Simulation summary

At the r2SCAN meta-GGA level, MgCa2TeO6 (P2_1/c) shows a theoretical E_g^dir of 4.26 eV.

According to HSE06 hybrid DFT, Cd3Te2Cl2 (I213) has a theoretical E_g^dir of 2.63 eV.

According to DFT (PBE), SnAlCsSe3 (Cmc2_1) has a theoretical E_g^dir of 1.13 eV.

According to r2SCAN+U, Ti8O11 (C2/m) has a theoretical E_g^dir of 0.49 eV.

According to DFT (PBE), Li6BN3 (R-3c) has a theoretical E_g^dir of 3.04 eV.

At the HSE06 hybrid DFT level, PtTl2Br4 (P4/mmm) shows a theoretical E_g^dir of 2.71 eV.

At the r2SCAN+rVV10 level, double perovskite OsCrCa2O6 shows a theoretical E_g^dir of 1.17 eV.

At the r2SCAN meta-GGA level, Cr5K2O12 (F-43m) shows a theoretical E_g^dir of 0.64 eV.